Calculated properties

According to HSEsol, the CaMgAgGa (110) surface in F-43m, No. 216 (12.2-Å-thick slab) has a density of states within about 0.2 eV of the Fermi level of 0.406 states/eV per atom.